| Crystal | Space group | Case | Functional | Remark | Result |
|---|---|---|---|---|---|
| V7S8 | C2/m, no. 12 | - | r²SCAN | the magnetic order is undecided | largest local moment 2.13 Bohr magnetons; saturation magnetisation μ_0M_s 0.14 T |
| Be2GaGeSiN5(101) surface | C222, no. 21 | - | r²SCAN | - | ionisation energy 6.0 eV |
| Rb7Ce3GdMnS12(10-2) surface | C2, no. 5 | - | r²SCAN+rVV10 | - | ionisation energy 4.1 eV |
| RbMgAs | P4/nmm | start: r²SCAN | G0W0@r²SCAN | - | lowest direct QP gap from one-shot GW starting from r2SCAN 2.30 eV; r2SCAN-based G0W0 direct–fundamental gap difference 0.06 eV |